Calculations on the recoil ejection of O from the surface of initially bare Ru(10-10), then modified (added O: 6.5 per nm²) (kick along the outward normal to the O atom, which has 3 O-Ru bonds to the surface and is outermost, 0.92 nm² cell at 0 K) with DFT (r2SCAN) yield a pre-kick mean O-Ru bond length to the surface of 2.02 angstrom, an initial Bader charge of the O recoil atom of -0.79 e and a mean partial charge from Bader analysis on the ruthenium attached to it before momentum transfer of 0.40 e.